First-principles data

Compound	Symmetry	System	Functional	Remark	Result
Rb₂PdO₂	Cmc2₁, #36	at the lattice parameters of K₂PdO₂	MACE-MPA-0 (machine-learned potential)	without LO-TO splitting	ω_max(Γ) 441 cm⁻¹
Sc₂ZrNbGe₂	P4̄m2, #115	-	r2SCAN meta-GGA	without LO-TO splitting	ω_max(Γ) 281 cm⁻¹
KIF2	P63/mmc	+1.5% biaxial strain in the (10-10) plane	HSE06 hybrid DFT	-	calculated E_gap 3.0 eV
PtGe	P3m1	on the lattice of SnGe	DFT (PBEsol)	without LO-TO splitting	ω_max(Γ) 167 cm⁻¹
downeyite (SeO₂)	-	biaxially strained by -2% in the (001) plane	rVV10	-	total energy per atom referenced to zero strain 2.508 meV atom⁻¹; ⟨σ_∥⟩ (tension positive) -1.415 GPa
V₄NiGa	Cmmm, #65	-	HISS	-	V/N 13 Å^3/atom
ZnAlAsSe	R3m, #160	-	PBEsol+D3	-	V/N 22 Å^3/atom
LaIrBiO₆	P312, #149	-	MACE-MPA-0 (machine-learned potential)	-	formation enthalpy -1.8 eV/atom